Simulation summary

compound, system, functional, remark, result
gas-phase reaction Co(CO)3(NO) → Co(CO)3 + NO, -, r2SCAN+rVV10//PBE0-D3(BJ), not checked against measurements, reaction enthalpy at 298 K 266.0 kJ/mol
"La,Ge-codoped polar orthorhombic (Pca2_1) ZrO2 with La on 12.5% and Ge on 6.25% of the cation sites and compensating vacancies on 3.12% of the O sites", "fully relaxed, one Zr26La4Ge2O62 special quasirandom structure (SQS), single-domain, x_1 along the long axis and x_3 along P, with P referenced to fluorite", r2SCAN+rVV10, the polar phase is strongly distorted; a more distorted form of the stress-free polar phase is lower, clamped-ion piezoelectric constant e33 0.46 C/m²; internal-strain part of the piezoelectric constant e33 -1.10 C/m²; clamped-ion elastic constant C33 398 GPa